Computed values

At the r2SCAN level, Ti4GaC2 in Cmcm, orthorhombic shows a formation energy of -0.81 eV per atom.
At the the study of a defect (r2SCAN+rVV10, against HSE06's band edges, with one trapped carrier's self-interaction removed) level, Cu on Mg's site in Mg4TeSe2S in P-4m2 shows a defect's formation energy in mid-gap, under the growth that favours it of 0.55 eV.
According to r2SCAN, ZrOsAl in Amm2, orthorhombic (remark: the magnetic order is undecided) has a net magnetic moment of 0.14 μB per atom.
According to r2SCAN, DyPt3Si2 in Imma has a density of 13.29 g/cm³, an energy above competing phases of 174 meV/atom and a states at Fermi level of 0.40 per eV per atom.
At the r2SCAN level, Zr3N2 in R-3c, rhombohedral (no spin) shows a formation energy of -1.58 eV per atom.
At the r2SCAN+rVV10 level, Rb3ScV2O8 in P-3m1 shows an electrons' distance to the next band at their edge of 0.00 eV, a holes' least distance to the next band, among the states near their edge of 0.00 eV, a hole mass in the lightest direction of 3.13 mₑ, a hole mass in the heaviest direction of 3.38 mₑ, a distance from the holes' edge to the other spin's of 0.00 eV and a holes' distance to the next band at their edge of 0.26 eV.
At the r2SCAN level, MgZr in P4/mmm shows a shear modulus of 36 GPa and a Young's modulus of 92 GPa.
At the r2SCAN level, Na6Sr18ScRu5O36 in P-3, trigonal shows a density of 5.07 g/cm³, an energy above competing phases of 18 meV/atom, a cohesive energy of 5.14 eV/atom and a states at Fermi level of 0.39 per eV per atom.